Computed values

Task: estimate the DFT-LDA result for Co at the Σ9 (221)[1-10] symmetric tilt grain boundary in fcc Rh (Rh-site substitution, solute areal density 1.15 nm⁻²).
Answer: local magnetic moment on the Co solute 1.34 μB

Task: estimate the DFT-LDA result for the MnP-type NiSi (101) twin boundary with Co in place of Si (solute coverage 0.99 atoms/nm²) (remark: a lower structure may exist).
Answer: local magnetic moment on the Co solute 0.83 μB